* Rb2PdF3Cl (space group Amm2): HSE06 hybrid DFT calculated band gap Eg 3.7 eV
* Ga2PSb (space group I-42d): GGA-PBEsol calculated band gap Eg 0.8 eV
* La2Ti2O7 (space group C2/m): M06-SX calculated band gap Eg 6.0 eV; vs expt.: La2Ti2O7 (monoclinic perovskite, P21): band gap 3.8 eV
* GeSbSe3 (space group R-3): DFT-LDA calculated band gap Eg 0.0 eV
* Na2BrCl (space group Cmmm): HSE06 hybrid DFT calculated band gap Eg 5.6 eV
* Mg2SeTe (space group R3m), (0001) in-plane biaxial strain of -3.6%, no out-of-plane cell relaxation: r2SCAN meta-GGA calculated band gap Eg 2.4 eV
* Hf3ZrCN3 (space group Pm-3m): SOGGA calculated band gap Eg 0.0 eV
* TaReS3Te (space group P3m1): rev-vdW-DF2 calculated band gap Eg 0.0 eV